DFT results

formula & space group & system & method & electron affinity χ [eV] \\
\hline
copper hafnium sulfide Cu2HfS3 & No. 12 & (110) surface plane, 3.6 Å thick film & PBEsol & 4.27 \\
potassium copper telluride KCuTe & - & (11-20) slab, ≈11-Å-thick layer with the outermost K substituted by Na, indices in the ordered crystal's lattice basis & PBEsol & 3.22 \\
rubidium cadmium zinc sulfide Rb2CdZn2S4 & No. 12 & (010) surface plane, 5.8 Å thick film & HSE06 & 2.80 \\
MgSiPAs & No. 9 & (010) surface plane, 16.5 Å thick film & HSE06 & 4.09 \\
ScSeCl & Pmmn & sheet, 1 layer & HSE06+D3 & 4.16 \\
CdRb2SbH & No. 11 & (010) surface plane, 9.4 Å thick film & vdW-DF2 & 2.36 \\
magnesium vanadium iodide Mg2VI6 & No. 12 & freestanding sheet, 2 monolayers & rVV10 & 3.52 \\
indium gallium aluminum phosphide InGaAl3P5 & No. 160 & (11-20) surface plane, 3.9 Å thick film & LAK & 3.54 \\
ZnMg2S2Se & No. 36 & (110) surface plane, 12.0 Å thick film & HISS & 2.99 \\
Y2MgGeO6 & No. 148 & (11-20) surface plane, 10.8 Å thick film & vdW-DF3-opt1 & 3.08 \\
Mg-Sc-Ga compound MgScGa & - & (110) slab, thickness: approx. 9 Å & HSE06 & 3.75 \\
BaAgBi & P4/nmm & (100) surface, 5.0 Å film & r²SCAN+D3(BJ)-ATM & 2.52 \\